Calculated properties

Cu$_{6}$Mg$_{3}$Zn$_{4}$Al$_{4}$Se$_{16}$ [P1] / HSE06 / calculated least direct gap 1.86 eV
TaW$_{4}$C$_{5}$ [P6$_{3}$/mmc] / r²SCAN / density 15.25 g/cm³ / energy above competing phases 99 meV/atom / cohesive energy 7.97 eV/atom / states at Fermi level 0.21 per eV per atom
Ba$_{2}$Gd$_{5}$Sb$_{3}$Te$_{4}$(01$\bar{1}$5) slab [R$\bar{3}$m] / r²SCAN / surface energy 0.72 J/m²
Ru$_{4}$Zn$_{2}$Si$_{3}$ [I4/mmm] / r²SCAN / bulk modulus 208 GPa
Na2TeO3 [P21/c] / derived from HSE06, and from the study of self-trapping (r²SCAN+rVV10, with the carrier's self-interaction removed), with any spin-orbit correction / calculated band gap, with any spin-orbit shift, less the depth of the self-trapped hole's level 3.09 eV
trirutile-type MgTa$_{2}$O$_{6}$ / the study of doping limits (r²SCAN, against HSE06's band edges) / p-type doping limit above the valence-band top 1.73 eV / n-type doping limit below the conduction-band bottom 0.13 eV
ZrPtAu [I4mm] / r²SCAN / volume 18.1 Å³ per atom
LiAsTeO$_{6}$ [P4$_{2}$nm] / r²SCAN / bulk modulus 172 GPa
ThMo$_{2}$O$_{8}$(103) slab [I4/m] / r²SCAN / surface energy 0.33 J/m²
NiTi7V7O24(PO4) [P1] / r²SCAN+U / volume 11.3 Å³ per atom
LuNb$_{3}$O$_{6}$ [R$\bar{3}$], interstitial He atom / r²SCAN / change of the cell's net moment with one He atom added 0.00 μB
Nb$_{4}$O$_{9}$(O$_{2}$) [C2] / r²SCAN / net moment 0.00 μB per atom
rock-salt TaC / r²SCAN / energy of formation -0.69 eV per atom [lab value: formation enthalpy = -144.1 kJ/mol (298 K)]
MgNi$_{7}$Si$_{4}$O$_{16}$ [R$\bar{3}$m] / r²SCAN+U / bulk modulus 220 GPa
Pb$_{2}$HfO$_{6}$ [Pbcn] / r²SCAN / volume 13.2 Å³ per atom
ScCuGe [P-62m] / HSE06 / calculated band gap 0.00 eV